Calculated properties

## LuInN2 (I41/amd)
vdW-DF-cx results
computed electronic band gap: 1.0 eV

## Nb₄B₂SnSb (P6̄m2), lattice fixed to that of Nb₄B₂SnAs
DFT-r2SCAN results
computed electronic band gap: 0.0 eV